Calculated properties

Crystal  Case  Functional  Remark  Result
random hcp Ru0.833Ir0.167 at half of a 1/3[1-100] displacement on (0001)  in the absence of segregation  r2SCAN  rough  dilation normal to the fault plane 0.11 Å
IrF2 on the (211) surface of iridium precovered with 3.7 nitrogen atoms per nm²  surface cell area 1.09 nm²  RPBE//rev-vdW-DF2  the same calculation in rev-vdW-DF2 missed its lab check on clean surfaces; an adsorbed state may be short-lived  formation energy E_f with respect to solid iridium and gaseous HF and H2 0.96 eV; adsorption energy difference from the bare surface (positive if weaker) 0.33 eV